Simulation summary

CH3F* on Al-terminated Ni2Al3(10-11) was studied in optB88-vdW//rev-vdW-DF2 (remark: the same calculation in rev-vdW-DF2 missed its lab check on binding energies), where its harmonic Gibbs free energy of adsorption at 10 Pa and 200 °C equals 0.64 eV, its harmonic Gibbs free energy of adsorption at 10 Pa and 300 °C equals 0.84 eV and its harmonic Gibbs free energy of adsorption at 10 Pa and 400 °C equals 1.04 eV. Within LAK on r2SCAN geometries, an In atom (neighbours O at 2.05, 2.12 and 2.15 Å; nearest metal Zn at 3.04 Å; 3.51 Å from the defect) with the most spin in its sphere at an O vacancy holding one H (charge 0; as H on metal; the missing O was bonded to 1 Ga and 2 Zn; nearest metals Ga at 1.7 Å, Zn at 2.8 Å, Zn at 2.8 Å, In at 3.0 Å and In at 3.6 Å) in low-density amorphous InGaZnO4 (4.75 g/cm³) (remark: a learned potential made the glass; this form is never the stable one in HSE06) is found to have a N_s↑ − N_s↓ in the atom's PAW sphere of 0.219 electrons, a n_p↑ − n_p↓ within the atomic PAW sphere of 0.106 electrons and a l = 2 spin population in the atom's PAW augmentation sphere of -0.012 electrons. The band of the rock of CH3 bonded to Si (the highest in wavenumber of 3 such; 3 modes per cell) at the reacting site before the step SiMe3* → SiMe2* + Me* (earlier: SiMe3(NMe2) dissociates at its bond to NMe2) on adsorbate-free Al(111) (1.1 nm² cell) was studied in r2SCAN+rVV10 (remark: not checked against measurements), where its out-of-plane IR intensity per cell equals 82 km/mol. Within ωB97M-V//r2SCAN+rVV10, the reaction O-H* + O-Ta(NMe2)4* → (O)2Ta(NMe2)3* + HNMe2 (later ligand exchange; following O-H* + Ta(NMe2)5 → O-Ta(NMe2)4* + HNMe2; the grafted Ta is bonded to one O of the surface) on amorphous SiO2 with 4.1 OH groups per square nanometer (1.45 nm² cell) (remark: not checked against measurements; one patch of a glass that a learned potential made) is found to have a reaction energy to the separated products of 0.10 eV, a ΔE_rxn (separated products, best site found) of -0.08 eV, a reaction energy with products still adsorbed of -0.86 eV and an energy of desorption of the gaseous product of 0.96 eV. an extra F atom in amorphous Ru37Ta37N26 (in one cell, at the most stable site, with nearby atoms Ta 2.21, Ta 2.22, N 2.53, Ta 2.55 Å away, without zero-point energy) was studied in PBEsol on rescaled r2SCAN geometries (remark: not checked against measurements; a learned potential made the glass), where its absorption energy per atom at the most stable site relative to F2 gas equals -3.95 eV. Within r2SCAN-D4//ωB97X-D3(BJ), the gas-phase addition Mo((CH3)3CN)2Cl2 + SiH2Cl2 → Mo(SiH2ClNC(CH3)3)((CH3)3CN)Cl3 (remark: not checked against measurements; part of the path wasn't followed, so the barrier may be higher) is found to have a ΔH‡(298 K) relative to separated reactants on the singlet surface of 59.4 kJ/mol. Within r2SCAN, Ni2Si (Pnma) (Co2Si-type structure, axes b < a < c, in shear on (010) along [001], other stresses relaxed) (remark: this method missed its lab check) is found to have an ideal shear strength (first maximum of the true stress) of 6.39 GPa and a τ_ideal/G of 0.096. Within r2SCAN, SrF2 (Fm-3m) (fluorite-type structure, in shear on (001) along [100], other stresses relaxed) is found to have a linear-elastic shear modulus of 33 GPa. Within ωB97M-V/SMD//B3LYP-D4, aqueous-phase ClO⁻ oxidation of the Si-H bond, with Si(OSiH3)2(SiH3)-H as a cluster model of the native oxide of silicon (3 further explicit waters, etchant at 1 mol/L, multistep oxidation) (remark: this method missed its lab check; only the oxidant's O transfer was searched, and its Cl transfer may be much faster) is found to have an overall free-energy barrier ΔG‡ (25 °C, largest climb from the reactants or any earlier minimum) of 67.1 kJ/mol, a log10 of the Eyring rate constant per bond (s⁻¹) at 25 °C and 1 M etchant of 1.0 and a per-bond log_10(k_TST/L mol⁻¹ s⁻¹) at 25 °C in the dilute limit of 1.0. Within HSE06, N on Si's site with added H near the interface of nitrided SiO2 on Si(001) (2.6 Å into the Si from interface 1) (remark: one site in one model; includes a wider rearrangement of the stack; the passivant doesn't stay bonded at the defect; not checked against measurements) is found to have an energy released on binding a free H atom, with the defect in charge state 0 both before and after of 3.74 eV and a H binding energy with respect to the isolated atom, Fermi energy at the centre of the Si band gap (positive if binding is favourable) of 3.74 eV. Within ωB97M-V//ωB97X-D3(BJ), WO(OH)Cl3 + H2O → WO(OH)2Cl2 + HCl (gas-phase protonolysis) (remark: this method missed its lab check on activation energies) is found to have a ΔH‡(298 K) relative to separated reactants on the singlet surface of -4.7 kJ/mol. The reaction N-SiH(NMe2)2* + NH2 → N-SiH(NH2)(NMe2)* + NMe2 (ligand's substitution by a radical; following N-H* + SiH(NMe2)3 → N-SiH(NMe2)2* + HNMe2; the grafted Si is bonded to one NH of the surface) on β-Si3N4(0001) substrate with reactive-site densities of 6.0 NH2/nm² and 6.0 NH/nm² (1.50 nm² cell) was studied in r2SCAN+rVV10 (remark: not checked against measurements; a barrierless path may exist), where its apparent activation energy (TS relative to the separated reactants) equals -0.13 eV and its reverse activation barrier measured from the adsorbed final state equals 0.88 eV. the pre-reaction complex of the gas-phase ligand exchange Zr(C2H5)F3 + Zn(C2H5)2 → Zr(C2H5)2F2 + Zn(C2H5)F (singlet) was studied in ωB97X-D3(BJ), where its entropy difference ΔS vs. free reactants (298 K, 1 bar) equals -182.7 J/(mol K) and its Hirshfeld charge of the first reactant fragment equals -0.13 e. The Si_In defect in Al3InAs4 (P-43m) (an ordered alloy) was studied in HSE06 (remark: a charge may not be stable; this method missed its lab check), where its E(-1/+1) - E_VBM equals 2.04 eV and its E_CBM - E(-1/+1) equals 0.11 eV. gaseous Cr(C4H6)(CO)4 (C4H6 has SMILES C=CC=C) (from the crystal with space group P-1, 2 formula units per primitive cell) was studied in rev-vdW-DF2, where its permanent electric dipole moment (μ) equals 3.99 D, its lowest ω_harm equals 60 cm^-1 and its mean Cr–C bond distance equals 2.050 Å. Within r2SCAN, the Mg_Si–C_Si complex in 4H-SiC (4H polytype, charge -2, C1 symmetry) is found to have a mean C–C distance (defect C to 2 neighbours) of 1.624 Å and a net μ_spin of 0 μB. Within r2SCAN+rVV10, a bilayer of BiTeI (Te-Bi-I from the bottom) midway between AbC AbC and AbC BcA stacking (sites lettered from the bottom, anions in capitals) (remark: not checked against measurements) is found to have an energy difference ΔE from the AbC AbC configuration of 22.31 meV per unit cell, a spacing of the atomic planes bounding the van der Waals gap of 3.463 Å and an electrostatic potential step Δφ across the slab (vacuum above minus below) of -791.7 mV. Within HSE06, the Y_Al–C_O complex in α-Al2O3 (R-3c) (charge 0, spin 1, about C1 symmetry, nucleus: O with 4 Al at 1.85 to 1.97 Å, 2.65 Å from the atom with the most spin) is found to have a principal component of A(¹⁷O) with the smallest absolute value of -11.6 MHz, a principal component of A(¹⁷O) with the second-largest magnitude of -11.7 MHz, a ¹⁷O A-tensor eigenvalue of largest magnitude of -22.9 MHz and an A_iso^core(¹⁷O) of 2.66 MHz. Within r2SCAN, the v_Mg–B_Mg complex in periclase (MgO) (charge -1) (remark: such values missed their lab check) is found to have an initial-state O 1s BE shift vs. the perfect crystal (avg. of 2 atoms, 3.6 Å from defect center) of -1.10 eV. The reaction SiH2Cl* → SiHCl* + H* (decomposition of an adsorbed fragment; the group's H moves to a surface Si atom that is three or more bonds from its site, and its Si atom bonds to a surface Si atom that is two bonds from its site) at the two atoms of one dimer (Si-SiH2Cl and Si-Cl) on Si(001)-(2×1), bare except at the reaction site (2.36 nm² cell) was studied in transition-state theory on HSE06-D3(BJ)//r2SCAN+rVV10 (remark: r2SCAN+rVV10 missed its lab check on barriers; a bare dimer is flat rather than buckled in some state; a spin crossing wasn't calculated; may be too high, as neighbouring dimers tilt alike at a saddle; the reference surface relaxed to a lower form), where its base-10 logarithm of the barrier-crossing rate constant in s⁻¹ at 400 °C equals 5.1. the gas-phase oxidative addition RhCp(CO) + HF → RhHCpF(CO) was studied in PW6B95-D3(BJ)//ωB97X-D3(BJ) (remark: the same calculation in ωB97M-V missed its lab check on activation energies), where its ΔH‡(298 K) relative to separated reactants on the singlet surface equals 12.2 kJ/mol. Within RPBE, boundary diffusion of Al along the Σ5 (001) TGB in face-centered cubic Ir (remark: the same calculation in r2SCAN missed its lab check) is found to have a total activation energy for diffusion along [310] of 2.16 eV, a total activation energy for diffusion along [-130] of 2.18 eV, a minimum activation energy over directions, referenced to bulk diffusion of -1.69 eV and a Q_gb,min − Q_bulk + E_seg of -1.90 eV. Within r2SCAN+rVV10, Ti on W's site in free-standing monolayer 2H-WTe2 (remark: such values missed their lab check) is found to have an E(-2/-1) - E_VBM of 1.16 eV, an E_CBM - E(-2/-1) of 0.01 eV and an ε(-1/-2) − E_vac of -3.72 eV. a Si vacancy with added H near the interface of nitrided SiO2 on 4H-SiC(11-20) (2.2 Å into the 4H-SiC from interface 1) was studied in HSE06 (remark: one site in one model; a broken-symmetry spin state; not checked against measurements), where its energy released on binding a free H atom, with the defect in charge state -1 both before and after equals 4.48 eV. Within r2SCAN, Hf0.25Zr0.75O2:Y (6.25 cat%) in the monoclinic P21/c phase with compensating V_O on 1.56% of sites (stress-free, one quasi-random Zr23Hf7Y2O63 cell) (remark: not checked against measurements) is found to have an ε_∞ (mean) of 4.69. Within optB88-vdW//rev-vdW-DF2, the reaction Al(C2H5)* → Al* + C2H5* on Al/Cu-terminated θ-CuAl2(101) (remark: this method puts whole depositions too far uphill) is found to have a reaction energy E_rxn, non-interacting separate adsorbates of 0.07 eV. Within optB86b-vdW, an antiparallel bilayer of CdI2-type ZnCl2 on GaS midway between AbbA BaC and AbbA CbA stacking (sites lettered from the bottom, anions in capitals, strained to a common lattice) (remark: not checked against measurements) is found to have an energy with respect to the AbbA BaC stacking configuration of 11.00 meV per unit cell, a spacing of the atomic planes bounding the van der Waals gap of 3.215 Å and an electrostatic potential step Δφ across the slab (vacuum above minus below) of 71.5 mV. Within PBEsol, zinc blende AlN with Be on 4.17% of the cation sites and Ti on 4.17% of the cation sites (stress-free, one quasi-random Al44Be2Ti2N48 cell) (remark: not checked against measurements) is found to have a ΔE vs. wurtzite (B4) of 53.5 meV per formula unit. an Co atom dissolved interstitially in amorphous HfAl2O5 (mean over cells' lowest sites) was studied in r2SCAN+rVV10 on r2SCAN geometries (remark: not checked against measurements; a learned potential made the glass), where its E(+2/+3) - E_VBM equals 0.80 eV, its E(+1/+2) - E_VBM equals 2.76 eV, its E(0/+1) - E_VBM equals 3.80 eV and its acceptor ionization energy (-1/0) equals 4.10 eV. the gas-phase ion-pair formation e⁻ + Te(NHMe)(NEtMe) → Te(NHMe)⁻ + NEtMe⁺ (rearranged) + e⁻ was studied in PBE0-D3(BJ)//ωB97X-D3(BJ) (remark: not checked against measurements), where its reaction threshold energy from thermochemistry at 0 K equals 5.46 eV. Within PBEsol on r2SCAN+rVV10 geometries, a substrate-free film of 6 cation layers cut parallel to (100) from crystalline TiO2 of the α-PbO2 structure type (Pbcn) (indexed on a 4.5 × 5.5 × 4.9 Å cell, with 1 H2O taken up on each face per 27 Å² cell) (remark: not checked against measurements; these methods wrongly put other TiO2 phases below rutile) is found to have a total energy referenced to the bulk P42/mnm rutile phase and isolated H2O molecules (T = 0 K) of 112.1 meV per cation and an energy of the parent bulk crystal relative to bulk rutile (P42/mnm) of -23.0 meV per cation. Within LAK on r2SCAN geometries, an O atom (bonded to 3 In at 2.06 to 2.13 Å) in non-crystalline In2O3 (defect-free, quenched sample 6) (remark: such values missed their lab check; a learned potential made the glass) is found to have a ¹⁷O quadrupolar coupling constant C_Q of 3.00 MHz.